{"formula": "SrTiO3 in the amorphous state", "case": "reaction Ti-O + H2 → Ti-H + H-O of one molecule with one Ti-O bond, post-reaction, one 1.99 Å Ti–O bond taken as typical, attacked Ti bonded to 5 O, leaving O to 2 Ti and 2 Sr angled at 86°, 97°, 101° from the bond", "xc": "r2SCAN+rVV10", "remark": "a learned potential made the glass; other bonds change too; reducing the cations instead may be far more favourable", "distance from the attacked Ti to the leaving O [Å]": 3.72, "distance from the attacked Ti to the molecule's attacking H [Å]": 1.84, "distance from the molecule's attacking H to the transferred H [Å]": 3.41, "distance from the leaving O to the transferred H [Å]": 0.99}